{"compound": "fluorinated wurtzite ZnO(10-10) (F coverage 11.9 nm⁻²)", "system": "surface Zn atom (bonded to O and 2 F, and to Cl of the adsorbate; 0.1 Å below the adsorbate-free surface's top heavy atom) beside reacted TaCl5 (split into Cl4Ta (on F, O and Zn) and Cl (on Zn)), θ = 0.75 nm⁻²", "method": "r2SCAN on r2SCAN+rVV10 geometries", "remark": "the surface is metastable, as it has a lower form; other products may be lower", "Bader charge on Zn in the ground state [e]": 1.35, "final-state Bader charge of Zn, including the core-hole charge [e]": 1.92}